DFT results

Q: What does r2SCAN+rVV10 give for the reaction O-H* + ZnEt2 → O-ZnEt* + C2H6 (first ligand exchange) on AlN(10-10) surface with one OH bonded to each topmost Al atom and one H to each topmost N atom (0.93 nm² cell)?
A: The H-C distance at the transition state (a bond that the reaction forms) is 1.44 Å, the Zn-O distance at the transition state (a bond that the reaction forms) is 2.19 Å, the O-H distance at the transition state (a bond that the reaction breaks) is 1.22 Å, the Zn-C distance at the transition state (a bond that the reaction breaks) is 2.19 Å and the lower bound on the transition state's imaginary frequency is 1137 cm-1.

Q: What does r2SCAN+rVV10 give for the reaction O-H* + SnEt4 → O-SnEt3* + C2H6 (first ligand exchange) on hydroxylated rutile-SnO2(110) carrying 4.7 terminal OH nm⁻² and 4.7 bridging OH nm⁻² (1.29 nm² cell) (remark: other bonds change too; sensitive to the slab's thickness)?
A: The H-C distance at the transition state (a bond that the reaction forms) is 1.33 Å, the Sn-O distance at the transition state (a bond that the reaction forms) is 3.07 Å, the O-H distance at the transition state (a bond that the reaction breaks) is 1.35 Å, the Sn-C distance at the transition state (a bond that the reaction breaks) is 2.35 Å and the lower bound on the transition state's imaginary frequency is 1010 cm-1.

Task: estimate the r2SCAN+rVV10 result for the reaction H2O(g) + CH3* → OH* + CH4(g) (exchange with a surface group; the molecule's H atom bonds to the surface group's C atom, and the rest of the molecule stays on the surface) at a surface In atom on InN(0001) with co-adsorbed H on surrounding sites (H on three top atoms in four, a neighbouring In bears H, 1.30 nm² cell).
Answer: H-C distance at the transition state (a bond that the reaction forms) 1.36 Å, O-H distance at the transition state (a bond that the reaction breaks) 1.30 Å, In-C distance at the transition state (a bond that the reaction breaks) 2.38 Å and lower bound on the transition state's imaginary frequency 1191 cm-1